DFT results

Within r2SCAN on HSE06 geometries, Nb_Zr-F_O in monoclinic zirconia (charge 0, spin 1, on the O site with 3 Zr at a mean 2.09 Å, about C1 symmetry, nucleus: Zr with 7 O at 2.06 to 2.27 Å, 3.38 Å from the atom with the most spin) (remark: hardly checked against measurements for such a metal; the isotropic part lacks core polarization; in a test radical the isotropic part was over 25% off the all-electron value) is found to have a Zr-91 spin-dipolar hyperfine constant A_dip (A∥ = A_iso + 2A_dip) of 0.24 MHz.
Within HSE06 hybrid DFT, La_Zr-F_O in zircon (ZrSiO4) (charge +1, spin 1/2, about C1 symmetry, nucleus: Zr with 8 O at 2.05 to 2.31 Å, 2.11 Å from the atom with the most spin) (remark: the defect's images may have set the spin's place; the isotropic part lacks core polarization) is found to have a Zr-91 spin-dipolar hyperfine constant A_dip (A∥ = A_iso + 2A_dip) of 0.47 MHz.
La_Hf-Ga_Hf in ordered Hf0.5Zr0.5O2 (Pc) (polar orthorhombic phase, Hf and Zr in alternate (001) planes, charge -1, spin 1/2, about C1 symmetry, nucleus: Zr with 7 O at 2.05 to 2.32 Å, 2.15 Å from the atom with the most spin) was studied in DD-PBE0 on HSE06 geometries (remark: this charge is never the stable one; the isotropic part lacks core polarization), where its Zr-91 spin-dipolar hyperfine constant A_dip (A∥ = A_iso + 2A_dip) equals -3.87 MHz.
Within PBEsol on HSE06 geometries, Vac_O-Zr_La in hexagonal lanthanum oxide (P-3m1) (charge +2, spin 1/2, on the O site with 4 La at a mean 2.39 Å, about C3v symmetry, nucleus: Zr with 6 O at 2.14 to 2.18 Å, part of the defect, 4.04 Å from the atom with the most spin) (remark: hardly checked against measurements for such a metal; the isotropic part lacks core polarization) is found to have a Zr-91 spin-dipolar hyperfine constant A_dip (A∥ = A_iso + 2A_dip) of -2.18 MHz.